[r²SCAN+D3(BJ)] ZrTe2 (P-3m1, no. 164): DOS near E_F (about ±0.2 eV) = 0.204 states/eV per atom, average v_F = 4.013 10⁵ m/s, arithmetic mean of the Voigt and Reuss shear moduli = 20.40 GPa, E_Hill = 48.83 GPa, single-crystal elastic constant C11 = 75.58 GPa, single-crystal elastic constant C12 = 15.11 GPa
[LDA] MnSnO3 (R3c), +2% biaxial strain in the (0001) plane (remark: doubtful): DOS near E_F (about ±0.2 eV) = 0.096 states/eV per atom
[MS2] B2 CoFe (Pm-3m, no. 221): DOS near E_F (about ±0.2 eV) = 0.581 states/eV per atom, average v_F = 4.722 10⁵ m/s, spin polarization near E_F = -52.15 %, largest atomic spin magnetic moment = 2.866 Bohr magnetons [observed: ordered moment = 2.9 μB (for Fe, ordered alloy, neutron diffraction and magnetometer)]
[r²SCAN+rVV10] Ga4S3Te3 (C2/m): DOS near E_F (about ±0.2 eV) = 0.218 states/eV per atom
[RPBE] C11b Cr2Al: DOS near E_F (about ±0.2 eV) = 0.899 states/eV per atom, average v_F = 2.579 10⁵ m/s
[r²SCAN] ordered Ta0.4Nb0.6N (P-6m2, no. 187), (0001)-plane biaxial strain: -1.5% (remark: doubtful): DOS near E_F (about ±0.2 eV) = 0.039 states/eV per atom
[r²SCAN] InC (P63mc, no. 186), lattice parameters set to InN values: DOS near E_F (about ±0.2 eV) = 0.747 states/eV per atom, average v_F = 4.541 10⁵ m/s
[PBE] TaSn2S3Se3 (P3m1): DOS near E_F (about ±0.2 eV) = 0.243 states/eV per atom
[PBEsol] Nb3Cr3C4 (P4mm, no. 99), 2.5 GPa (remark: doubtful): DOS near E_F (about ±0.2 eV) = 0.627 states/eV per atom, spin polarization near E_F = 21.83 %, largest atomic spin magnetic moment = 1.356 Bohr magnetons
[rev-vdW-DF2] PbHfNAs (P3m1, no. 156): DOS near E_F (about ±0.2 eV) = 0.371 states/eV per atom, average v_F = 7.659 10⁵ m/s
[r²SCAN] Ga2NP (P-6m2, no. 187): DOS near E_F (about ±0.2 eV) = 0.039 states/eV per atom
[WC] Fe3Al (Fm-3m) (remark: doubtful: the average over energy may be far from the value at the Fermi level itself, and can even change the other way): DOS near E_F (about ±0.2 eV) = 0.911 states/eV per atom, spin polarization near E_F = -31.77 %
[PBE] VMoN2 (P4/mmm, no. 123), 6 GPa: DOS near E_F (about ±0.2 eV) = 0.783 states/eV per atom, spin polarization near E_F = 14.26 %
[r²SCAN] B19 WIr, +1.12% [001]/[010] shear strain: DOS near E_F (about ±0.2 eV) = 0.593 states/eV per atom, average v_F = 5.953 10⁵ m/s, E_strained − E_unstrained = 0.961 meV atom⁻¹, τ_shear = 1.837 GPa
[PW91] ordered Sn0.25Si0.25Ge0.5 (R3m, no. 160): DOS near E_F (about ±0.2 eV) = 0.053 states/eV per atom
[r²SCAN] TaZr2N3 (I4/mmm, no. 139), +3% [100] uniaxial strain: DOS near E_F (about ±0.2 eV) = 0.365 states/eV per atom, uniaxial stress (tension positive) = 8.660 GPa
[r²SCAN] MoHfS4 (P-6m2, no. 187): DOS near E_F (about ±0.2 eV) = 0.192 states/eV per atom
[PBEsol] La2RuAlO6 (P4/mmm, no. 123), 5 GPa: DOS near E_F (about ±0.2 eV) = 0.316 states/eV per atom, spin polarization near E_F = -16.94 %, largest atomic spin magnetic moment = 0.424 Bohr magnetons
[LDA] LiAuTaCl6 (R3, no. 146), 1.5 GPa: DOS near E_F (about ±0.2 eV) = 0.614 states/eV per atom
[GFN1-xTB (tight binding)] NbW3Se8, sheet: DOS near E_F (about ±0.2 eV) = 0.515 states/eV per atom
[r²SCAN] AgIn (P3m1, no. 156), (0001)-plane biaxial strain: +0.8% (remark: doubtful: the k-mesh, or the interpolation on it, may be too coarse): DOS near E_F (about ±0.2 eV) = 0.322 states/eV per atom
[PBE] Cd2Sn2S3Te (Pmmm), at 4 GPa: DOS near E_F (about ±0.2 eV) = 0.198 states/eV per atom
[WC] RhMn (P4/mmm, no. 123) (remark: not the ground state): DOS near E_F (about ±0.2 eV) = 1.003 states/eV per atom, average v_F = 4.912 10⁵ m/s, spin polarization near E_F = 24.71 %, largest atomic spin magnetic moment = 1.212 Bohr magnetons [observed: ordered moment = 2.3 μB (tetragonal CuAu (L1_0) type, for Mn, 77 K, neutron diffraction)]
[PBEsol] Co3NiTi2 (Amm2): DOS near E_F (about ±0.2 eV) = 1.138 states/eV per atom
[PBE] B1 ZrN: DOS near E_F (about ±0.2 eV) = 0.338 states/eV per atom, average v_F = 10.07 10⁵ m/s, arithmetic mean of the Voigt and Reuss shear moduli = 151.4 GPa, E_Hill = 378.1 GPa, single-crystal elastic constant C11 = 534.2 GPa, single-crystal elastic constant C12 = 108.5 GPa [observed: shear modulus = 159 GPa (NaCl type), Young's modulus = 510 GPa (fcc), C11 = 471 GPa (rock salt), C12 = 88 GPa (rock salt)]
[PBE] Ru3CoAl6 (P3m1, no. 156): DOS near E_F (about ±0.2 eV) = 0.507 states/eV per atom
[PBE] CoPtAl2 (Fm-3m, no. 225), lattice parameters set to CoNiAl2 values: DOS near E_F (about ±0.2 eV) = 0.357 states/eV per atom, average v_F = 5.592 10⁵ m/s, spin polarization near E_F = -3.32 %, arithmetic mean of the Voigt and Reuss shear moduli = 103.2 GPa, E_Hill = 275.7 GPa, single-crystal elastic constant C11 = 358.4 GPa
[LAK] Ca2AgGe (Amm2, no. 38): DOS near E_F (about ±0.2 eV) = 0.511 states/eV per atom, average v_F = 4.235 10⁵ m/s
[LDA] Ga3AlN3Sb (P3m1, no. 156), (0001)-plane biaxial strain: +3%: DOS near E_F (about ±0.2 eV) = 0.130 states/eV per atom
[vdW-DF-C09] CoPdPt (I4mm, no. 107): DOS near E_F (about ±0.2 eV) = 0.995 states/eV per atom, average v_F = 3.748 10⁵ m/s, spin polarization near E_F = -64.13 %, largest atomic spin magnetic moment = 1.968 Bohr magnetons
[PBE] Co3Pd (C2/m, no. 12), FM: DOS near E_F (about ±0.2 eV) = 0.954 states/eV per atom, average v_F = 3.163 10⁵ m/s, spin polarization near E_F = -71.88 %, largest atomic spin magnetic moment = 1.847 Bohr magnetons
[PBEsol] Hf2WTi2C5 (R3m, no. 160): DOS near E_F (about ±0.2 eV) = 0.231 states/eV per atom